| formula | symmetry | case | method | remark | result |
|---|---|---|---|---|---|
| Li atom dissolved interstitially in amorphous Mo2C | - | relaxed from the largest voids, mean over sites | r2SCAN meta-GGA | a learned potential made the glass | Li Bader charge in the transition state for the lowest-barrier migration hop 0.80 e; volume assigned to lithium by Bader partitioning at the transition state of the lowest-activation-energy hop 2.6 Å³; magnetic moment of Li at the saddle point of the lowest-barrier hop 0 μB; first-neighbor distance of Li at the saddle of the hop with the lowest activation energy 1.97 angstrom |
| Ni2Si | Pnma | Li on Si's site | r2SCAN meta-GGA | - | net Bader charge of lithium 0.83 e; atomic magnetic moment of lithium 0 μB; relaxation volume -1.3 Å³; closest Li-Ni contact 2.34 angstrom; closest Li-Si contact 2.95 angstrom |
| ZnSe | - | Zn vacancy defect neighboring a Li-for-Zn substitution, charge -1, atom: Li with 4 Se at 2.44 to 3.13 Å, part of the defect | r2SCAN meta-GGA | - | ground-state Bader charge of Li 0.86 e |
| Pd2Si | P-62m | Li on Si's site, the lowest of the inequivalent sites | r2SCAN meta-GGA | - | net Bader charge of lithium 0.85 e; atomic magnetic moment of lithium 0 μB; relaxation volume 1.7 Å³; closest Li-Pd contact 2.49 angstrom; closest Li-Si contact 3.15 angstrom |
| hexagonal CdSe | P63mc | Li interstitial at the (0001) I2 stacking fault, charge +1 | r2SCAN (VASP) | - | QTAIM charge of Li at the energetically most favorable site in the fault 0.9 e; closest lithium–selenium contact at the energetically preferred site inside the fault 2.598 angstrom; Bader charge of Li far from the fault 0.9 e; d_min(Li–Se) far from the fault 2.612 angstrom |
| trigonal Ta2C | P-3m1 | Li in an interstitial position | r2SCAN meta-GGA | - | net Bader charge of lithium 0.74 e; atomic magnetic moment of lithium 0 μB; relaxation volume 9.0 Å³; closest Li-Ta contact 2.29 angstrom; closest Li-C contact 2.43 angstrom |
| Nb4N3 | I4/mmm | Li migration by the interstitial mechanism | r2SCAN meta-GGA | - | lithium Bader net charge in the minimum-energy state 0.72 e; magnetic moment of Li in the lowest-energy state 0 μB; relaxation volume Ω_rel of the lowest-energy state 7.1 Å³; nearest lithium-niobium separation in the lowest-energy state 2.26 angstrom |
| Li atom dissolved interstitially in amorphous HfAl2O5 | - | charge +1, mean over cells' lowest sites | r2SCAN meta-GGA | a learned potential made the glass | QB(Li) 0.90 e; total spin moment of the cell 0.0 μB |
| baddeleyite-type HfO2 | - | Li in an interstitial position neighboring a Ca-for-Hf substitution, charge -1, atom: Li with 5 O at 1.89 to 2.26 Å, 1 Ca at 2.33 Å and 1 Hf at 2.63 Å, part of the defect | r2SCAN meta-GGA | - | ground-state Bader charge of Li 0.84 e |
| orthorhombic TiSi2 | Cmcm | Li in an interstitial position | r2SCAN meta-GGA | - | net Bader charge of lithium 0.76 e; atomic magnetic moment of lithium 0 μB; relaxation volume 12.2 Å³; closest Li-Si contact 2.08 angstrom |